First-principles data

bare Ru(0001), reacted Hf(MeCp)2Me(OMe) (split into C13H17HfO (on Ru) and CH3 (on Ru)), coverage 0.63 per nm²; r2SCAN on r2SCAN+rVV10 geometries (remark: other products may be lower); work function with the adsorbate 3.47 eV